First-principles data

S in C2/m was studied in r²SCAN+D3(BJ), where its mean distance between the S site and its first-shell neighbors equals 1.881 angstrom. Within r2SCAN, ScInS3 in P2_1/m is found to have a mean distance between the S site and its first-shell neighbors of 2.563 angstrom. Within HSE06, HInS2 in R3m (remark: doubtful: two programs disagree under PBEsol) is found to have a mean distance between the S site and its first-shell neighbors of 1.878 angstrom. Y2Si2S7 in C2/m was studied in r2SCAN, where its mean distance between the S site and its first-shell neighbors equals 2.118 angstrom. RbKS5 in Cm was studied in PBEsol, where its mean distance between the S site and its first-shell neighbors equals 2.460 angstrom. LaS2 in C2/m was studied in HSE06, where its mean distance between the S site and its first-shell neighbors equals 2.731 angstrom. BaGeP2S8 in C2/m was studied in PBEsol, where its mean distance between the S site and its first-shell neighbors equals 2.057 angstrom. SnMoS4 in Cm was studied in r²SCAN+rVV10, where its mean distance between the S site and its first-shell neighbors equals 2.484 angstrom. HgZn2S3 in C2 was studied in r2SCAN, where its mean distance between the S site and its first-shell neighbors equals 2.388 angstrom. Within r2SCAN, Bi3SbO2S4 in Cm is found to have a mean distance between the S site and its first-shell neighbors of 3.031 angstrom. ScGe2SbS5 in Cm was studied in HSE06, where its mean distance between the S site and its first-shell neighbors equals 2.760 angstrom. Within PBEsol, WS3 in P2_1/c is found to have a mean distance between the S site and its first-shell neighbors of 2.248 angstrom.